Computed values

formula & space group & case & theory & remark & result \\
\hline
SiC & F-43m, #216 & interstitial Zn diffusion, 3C, charge state +2 & HSE06 & - & barrier to long-range migration in three dimensions 1.91 eV \\
HfSiO4 & - & v_O-mediated S_O diffusion, zircon-type, charge state 0 & RPA+ on HSE06's orbitals & At the highest saddle the closed shell isn't the lowest electronic state; this method missed its lab check & E_mig for diffusion in three dimensions 4.32 eV \\